DFT results

compound, space group, functional, net moment [μB/atom]
ScP2 (scandium phosphide), #14, DFT-r2SCAN, 0.00